First-principles data

Within vdW-DF3-opt1, Hf5Au [P4/mmm] is found to have a heat of formation of -0.19 eV per atom.

Within PET-OMat-S (machine-learned potential), La2MnCo3Ge4 [C222] is found to have a bulk modulus of 86 GPa.

TlRbHgTe [F-43m] was studied in WC, where its bulk modulus equals 22 GPa.

Within PET-OMAD-S (machine-learned potential), ordered PbSi0.25Ge0.75 [P3m1] is found to have a c44 of 13.60 GPa, a ν (Hill average) of 0.322, a polycrystalline longitudinal elastic wave velocity v_l of 2.979 km s⁻¹, a transverse acoustic velocity v_T in polycrystalline form of 1.527 km s⁻¹ and an elastic Debye temperature θ_D of 161.8 K.

Within GGA-PBEsol, MgCd2ZnSO3 [Pm] is found to have a polycrystalline longitudinal elastic wave velocity v_l of 4.985 km s⁻¹, a transverse acoustic velocity v_T in polycrystalline form of 2.154 km s⁻¹ and an elastic Debye temperature θ_D of 290.1 K.

Within PET-MAD-S 1.6 (machine-learned potential), CaZrHf2O7 [C2] (ε_biax = +2% in the (001) plane) is found to have a strain energy of 7.025 meV atom⁻¹ and a mean biaxial stress (tension positive) of 3.553 GPa.

aluminum arsenate [P2/c] was studied in CHGNet 0.3.0 (machine-learned potential), where its minimum optical phonon frequency ω_min at the Γ point (imaginary modes negative) equals 181.1 cm⁻¹.

Ga2Sc2AlN5 [R3m] (under an applied pressure of 3 GPa) was studied in evGW0@r2SCAN, where its calculated min. direct gap equals 2.755 eV.

K3GeSe3 [C2/m] (-1.2% biaxial strain in the (010) plane) was studied in PET-MAD-S 1.6+D3(BJ) (machine-learned potential), where its strain energy equals 1.384 meV atom⁻¹ and its mean biaxial stress (tension positive) equals -0.615 GPa.

In3Cr2NiO6 [C2/m] was studied in vdW-DF-cx (remark: not the ground state), where its net spin moment equals 0.59 μ_B/atom.

Within r2SCAN meta-GGA, KAgN2S6 [R3m] (remark: doubtful: two programs disagree under PBEsol) is found to have a c-axis lattice parameter of 19.79 Å and a mean K–neighbor distance (16 nearest neighbors) of 3.540 Å.

Within HISS+SOC, La2Cu2Sn [Immm] is found to have a calculated energy band gap of 0.00 eV.

Within Stillinger-Weber (force field), Cd3HgSeTe3 [Pmm2] is found to have an atomic volume of 32.2 Å^3/atom.

TiGe [P4/mmm] was studied in PET-OMAD-S (machine-learned potential) (remark: doubtful: it relaxed to a cell whose proportions differ from the given one's by over 8%), where its heat of formation equals -0.04 eV per atom.

Ga2AlN2P [Imm2] was studied in WC, where its minimum optical phonon frequency ω_min at the Γ point (imaginary modes negative) equals 146.7 cm⁻¹.

ordered Ge0.7Si0.3 [R3m] was studied in DFT-LDA, where its heat of formation equals 0.01 eV per atom.

HfTa2N [P4/nmm] (under an applied pressure of 6 GPa) was studied in r2SCAN+D3(BJ), where its D(E) averaged from about 0.2 eV below to about 0.2 eV above E_F equals 0.609 states/eV per atom.

Co2Pt2NiAl [P4mm] was studied in OFR2, where its atomic volume equals 12.4 Å^3/atom.

Sn2SSeTe2 [P3m1] (ε_biax = -1% in the (0001) plane) was studied in HSEsol, where its calculated energy band gap equals 0.00 eV.

gamma'-molybdenum monocarbide [P63/mmc] was studied in GGA-PBEsol, where its D(E) averaged from about 0.2 eV below to about 0.2 eV above E_F equals 0.346 states/eV per atom.

LaNiCu2 [R3m] was studied in PET-OMat-S (machine-learned potential) (remark: without LO-TO splitting), where its maximum zone-center phonon frequency (no LO-TO splitting) equals 234 cm⁻¹.

C49 TiSi2 [Cmcm] was studied in HSE06 hybrid DFT (remark: without LO-TO splitting), where its maximum zone-center phonon frequency (no LO-TO splitting) equals 476 cm⁻¹.

LaAgZnAl2 [Imm2] was studied in PET-MAD-S 1.6 (machine-learned potential) (remark: without LO-TO splitting), where its maximum zone-center phonon frequency (no LO-TO splitting) equals 306 cm⁻¹.

MgTi2Pd3 [P4/mmm] was studied in r2SCAN meta-GGA, where its atomic volume equals 15.5 Å^3/atom.